We ran r²SCAN on a silicon-on-arsenic substitution (site 2 of 3) in In4Al3P4As3 in No. 8 (substituted fraction x = 1/9) and found that its a is 7.089 angstrom, its b-axis lattice constant is 4.092 angstrom, its c is 23.71 angstrom, its average of the 4 shortest interatomic distances from the doping site is 2.514 angstrom and its volume change per atom is -0.123 %.
We ran r²SCAN on Ta4Re2MoIr in No. 47 and found that its N(E) within ~0.4 eV of EF is 0.439 states/eV per atom, its isotropic shear modulus μ (Hill approximation) is 133.7 GPa, its polycrystalline Young's modulus (Hill) is 346.1 GPa, its νH is 0.295, its longitudinal acoustic velocity (polycrystalline average) is 5.101 km/s and its polycrystalline transverse sound velocity is 2.751 km/s.
When the neutral tantalum vacancy in TaWMo2 in No. 123 (supercell of 32 atoms) is calculated with PBEsol, the N(E) within ~0.4 eV of EF is 0.640 states/eV per atom.
When the (11-20) surface of CdS in R3m (4.1 Å film) is calculated with LDA, the electron affinity is 4.13 eV. When CdS (P63mc) is measured, the electron affinity is 4.5 eV (approximate value).
When the neutral silver vacancy (site 6 of 7) in Ag14GaSn in No. 38 (relative to the pure elements, supercell of 32 atoms) is calculated with SOGGA (remark: doubtful: it includes the strain energy of another functional's geometry), the E_f is 0.82 eV.
We ran r²SCAN on the neutral tantalum vacancy (site 1 of 2) in Ti3Ta2Nb2Ru7 in No. 6 (relative to the pure elements, supercell of 28 atoms) and found that its E_f is 2.25 eV.
When Hf4MoPd(110) in No. 123 (thickness t = 11.7 Å) is calculated with r2SCAN+D3(BJ), the work function Φ is 4.24 eV.
We ran r²SCAN on NaCl-type mercury telluride and found that its N(E) within ~0.4 eV of EF is 0.530 states/eV per atom.